{"compound": "hydroxylated alpha-phase Al₂O₃ (0001) with 15.3 × 10¹⁴ bridging OH groups per cm²", "system": "surface O atom (bonded to H and 2 Al, and to Zr of the adsorbate; donating 2 H bonds to O; level with the adsorbate-free surface's top heavy atom; one of 3 alike) beside intact adsorbed ZrI4, coverage 0.73 per nm²", "method": "r²SCAN ΔSCF on r²SCAN+rVV10 geometries", "remark": "its lab check passed, but had no case like this", "O 1s XPS binding energy referred to the vacuum level of the surface before adsorption and calibrated to a single measured peak [eV]": 536.06, "O 1s binding energy shift relative to the substrate peak [eV]": 1.82, "O 1s core-level shift excluding final-state screening, relative to the same line of the substrate [eV]": 1.68, "final-state relaxation term in BE(O 1s) − BE(substrate O 1s) [eV]": 0.14}
{"compound": "OH-terminated α-cristobalite SiO₂(101) bearing 4.9 single Si–OH groups per square nanometer", "system": "surface O atom (bonded to H and Si, and to Hf of the adsorbate; 0.2 Å below the adsorbate-free surface's top heavy atom) beside the adsorbed product of the step B-O-H* + Hf(NMe2)4 → B-O-Hf(NMe2)3* + HNMe2 (earlier: BCl3 binds at O-H and loses Cl as HCl, then H2O replaces the grafted group's Cl with OH, releasing HCl (twice)), coverage 0.61 per nm²", "method": "PBEsol ΔSCF on r²SCAN+rVV10 geometries", "remark": "its lab check passed, but had no case like this; the product may have lower forms", "O 1s XPS binding energy referred to the vacuum level of the surface before adsorption and calibrated to a single measured peak [eV]": 538.55, "O 1s binding energy shift relative to the substrate peak [eV]": 0.61}
{"compound": "amorphous HfO₂ surface with OH at an areal density of 6.7 nm⁻²", "system": "surface O atom (bonded to 3 Hf; 3.9 Å below the adsorbate-free surface's top heavy atom) beside intact adsorbed Hf(NMe2)4, coverage 0.84 per nm²", "method": "HSE06 ΔSCF on r²SCAN+rVV10 geometries", "remark": "its lab check passed, but had no case like this; one small patch, and a learned potential made the glass; at best metastable, as a reacted form is lower; a bond of the surface opens", "O 1s XPS binding energy referred to the vacuum level of the surface before adsorption and calibrated to a single measured peak [eV]": 534.27, "O 1s binding energy shift relative to the substrate peak [eV]": -0.08}